* first transition state in the aqueous cleavage of the Si-O bond of SiF-O at a corner of the cage Si4O6, whose other corners bear H (a cluster model of SiO2) by HF with H3O⁺, 3 further explicit waters, etchant at 1 mol/L, its parts already together, associative path; at this point: Si-F forms and H transfer: ωB97M-V/SMD//B3LYP-D4 bond order (Wiberg) of the Si–O linkage to the departing fragment 0.70, q_IAO(central Si) 1.97 e, leaving O atom charge (IAO) -1.01 e, Wiberg bond index (WBI) for the incipient Si–F bond 0.16
* rutile-type TiO2 with 1 Be on the Ti sublattice and 2 F on the O sublattice per 8-formula-unit cell, lowest-energy configuration found, relaxed at zero stress, space group Cm, ideal rutile axes a ≤ b, single domain, clamped, 0 K: GGA-PBEsol (remark: the same calculation in r2SCAN+rVV10 missed its lab check; the cell is polar, so this may be a frozen ferroelectric's response; undoped rutile TiO2 comes out much too soft) large-signal εr (E ∥ c, ±1 MV/cm) 98.8, Pc(Ec = 1 MV/cm) − Pc(0) for a field along c 8.66 μC/cm², energy-storage density W at E = 1 MV/cm (E ∥ c) 4.29 J/cm³
* the aqueous equilibrium [Ga(C2H3N3)(H2O)5]³⁺ + C2H3N3 ⇌ [Ga(C2H3N3)2(H2O)4]³⁺ + H2O, ligand, in any protonation state: 1,2,4-triazole: PBE0-D3(BJ)/SMD//B3LYP-D4 with no outer waters (remark: the same calculation in ωB97M-V/SMD missed its lab check; the method's mean absolute error on like measurements is 8.8 log units) log10 of the complex formation constant at 25 °C 3.4
* gas-phase reaction Ru(cymene)(tmm) → Ru(cymene) + tmm, cymene: p-cymene, tmm: trimethylenemethane: a collision-limit estimate on ωB97M-V//PBE0-D3(BJ) with Lindemann falloff (remark: not checked against measurements; unsure, as CCSD(T) disagrees; a species has a lower, rearranged form) log10 of the upper limit to the rate constant in s⁻¹ at 300 °C in 100 Pa of N2 -22.9
* free pair of neutral beryllium and sodium atoms, vs. Ecm, classical scattering on the repulsive part of V(r), lowest state found: scalar-relativistic PBE0 (remark: not checked against measurements) momentum-transfer cross section at 100 eV 1.34 Å², momentum-transfer cross section at 300 eV 0.656 Å², momentum-transfer cross section at 1000 eV 0.221 Å², momentum-transfer cross section at 3000 eV 0.0694 Å²
* hydroxylated wurtzite ZnO(0001), with 5.6 bridging OH per nm², surface Zn atom (bonded to 4 O; 1.3 Å below the adsorbate-free surface's top heavy atom; one of 3 alike) beside the adsorbed product of the step O-ZnEt* + O3 → O-Zn(CH2CH2-OOOH)* (earlier: ZnEt2 binds at O-H and loses Et as C2H6), coverage 0.92 per nm²: HSE06 ΔSCF on r2SCAN+rVV10 geometries (remark: its lab check passed, but had no case like this; the slab has an unscreened polarization field; the slab's own field lowers the top's lines by roughly 0.2 eV against the substrate's; the product may have lower forms) Zn 2p3/2 BE shift from the substrate signal 0.38 eV
* Na3AgIn2 (space group Fd-3m), r2SCAN structure: LAK + Boltzmann transport with a constant mean free path (remark: not checked against measurements) transverse ordinary magnetoresistance Δρ/ρ0 (three-axis mean, B × mean free path = 100 T·nm) 5.2 %, transverse ordinary magnetoresistance Δρ/ρ0 (three-axis mean, B × mean free path = 1000 T·nm) 76 %, longitudinal orbital magnetoresistance Δρ/ρ at Bℓ = 100 T nm, averaged over three axes 2.8 %, longitudinal orbital magnetoresistance Δρ/ρ at Bℓ = 1000 T nm, averaged over three axes 31 %
* isolated slab with 8 metal-atom layers built from bulk P42/nmc Hf0.5Zr0.5O2 in the (110) orientation, indices in the a, b, c = 3.6, 3.6, 5.2 Å setting, Hf/Zr alternating plane by plane, adsorbate-free: one-shot HSE06 on r2SCAN+rVV10 orbitals and geometries (remark: this method missed its lab check; it may have no barrier to the lower form; only metastable; the k-mesh can miss a band edge) average bulk-referenced IP of the two surfaces 8.70 eV
* *Ru(PF3) → *Ru + *PF3 on Ru(0001): harmonic transition-state theory on RPBE//rev-vdW-DF2 (remark: a bond is so stretched that an adsorbate may be little more than its pieces; a ligand is bound by another atom than usual) log10 of the forward rate constant in s⁻¹ at 200 °C 7.9, log10 of the forward rate constant in s⁻¹ at 300 °C 8.7, log10 of the forward rate constant in s⁻¹ at 400 °C 9.3
* α-cristobalite SiO2(101) with 4.9 single silanols per nm², Al atom (bonded to 3 F, and to O of the surface) of intact adsorbed AlF3, coverage 0.61 per nm²: r2SCAN ΔSCF on r2SCAN+rVV10 geometries (remark: not checked against measurements) XPS chemical shift of Al 2p3/2 vs. Al bonded to 3 F in AlF3(g) -2.37 eV, initial-state part of BE(Al 2p3/2) − BE(2p3/2 of Al bonded to 3 F in AlF3 gas) -1.18 eV, electronic relaxation part of the aluminum 2p3/2 XPS shift, referenced to Al attached to 3 F in AlF3 vapour -1.19 eV
* Si0.75Ge0.25(001) channel strained to Si with HfO2/SiO2 as gate dielectric, Si atom (bonded to 3 O at 1.61 to 1.66 Å and 1 Si at 2.52 Å; 1.2 Å from the defect's centre; 2.4 Å into the amorphous SiO2 from the Si0.75Ge0.25/SiO2 interface at the channel's upper face) at an O vacancy (charge 0; 2.2 Å into the amorphous SiO2 from the Si0.75Ge0.25/SiO2 interface at the channel's upper face) in a stack: r2SCAN ΔSCF on HSE06 geometries (remark: atoms' shifts narrowly missed their lab check; one small model of the interface; the alloy is an ordered stand-in; the frozen core made Si's shifts 12% too large in test molecules) defect-induced shift in the Si 2p binding energy of the same atom -0.78 eV
* clean α-Al2O3(0001) surface, surface Al atom (bonded to 5 O; 1.6 Å below the adsorbate-free surface's top heavy atom; one of 2 alike) beside intact adsorbed MoOCl4, adsorption density 0.73 nm⁻²: r2SCAN on r2SCAN+rVV10 geometries (remark: partly dissociated, with a bond stretched by over 18%; a bond of the surface opens) initial-state Bader charge of Al (no core hole) 2.50 e, atoms-in-molecules (AIM) charge on Al with the core vacancy present and its charge counted 2.96 e, range (max − min) of Al 2p3/2 shifts over like atoms in the initial-state approximation 0.17 eV
* first transition state in the aqueous cleavage of the Si-N bond of Si(NH2)2F-NHSiH3 (a cluster model of silicon nitride) by F⁻, 2 further explicit waters, etchant at 1 mol/L, associative path; at this point: Si-O forms and H transfer: ωB97M-V/SMD//B3LYP-D4 bond order (Wiberg) of the Si–N linkage to the departing fragment 0.77, q_IAO(central Si) 1.82 e, leaving N atom charge (IAO) -1.19 e, Wiberg bond index (WBI) for the incipient Si–O bond 0.17
* amorphous indium zinc oxide with an atomic In:Zn ratio of 1:1, In atom (neighbours O at 2.05, 2.14, 2.17, 2.23 and 2.42 Å; H at 2.12 Å; nearest metal Zn at 3.03 Å; 2.12 Å from the defect) at an O vacancy holding two H (charge +1; as two H on metals; the missing O was bonded to 2 In and 1 Zn; nearest metals Zn at 1.8 Å, In at 2.1 Å, In at 2.2 Å, In at 3.2 Å and In at 3.4 Å): HSE06 on r2SCAN geometries (remark: a learned potential made the glass; the structure isn't a minimum in HSE06; this form is never the stable one in HSE06) s contribution to the local spin moment in the PAW sphere -0.002 electrons, atomic p spin population (PAW sphere) 0.000 electrons, net spin of d character in the atom's projector augmented-wave sphere 0.002 electrons
* non-crystalline InGaZnO4, O atom (neighbours Ga at 1.97 Å (which has 4 O), Zn at 2.04 Å (4 O), Zn at 2.09 Å (4 O), In at 2.17 Å (4 O); 3.3 Å from the defect) at an O vacancy holding one H (charge 0; as H on metal; the missing O was bonded to 2 In, 1 Ga and 1 Zn; nearest metals Ga at 2.1 Å, In at 2.2 Å, Zn at 2.3 Å, In at 2.3 Å and Zn at 3.3 Å): LAK on r2SCAN geometries (remark: a learned potential made the glass; the structure isn't a minimum in HSE06; it may ionize in a larger cell; this form is never the stable one in HSE06) s contribution to the local spin moment in the PAW sphere 0.006 electrons, atomic p spin population (PAW sphere) 0.048 electrons
* NH2NH(a) → NH2N(a) + H(a) on the Mo(111) facet: harmonic transition-state theory on RPBE//rev-vdW-DF2 log10 of the forward rate constant in s⁻¹ at 200 °C 1.6, log10 of the forward rate constant in s⁻¹ at 300 °C 3.6, log10 of the forward rate constant in s⁻¹ at 400 °C 5.0, log₁₀(k_−1/s⁻¹), reverse step, per site with θ = 1 for each reacting adsorbate, T = 300 °C 1.2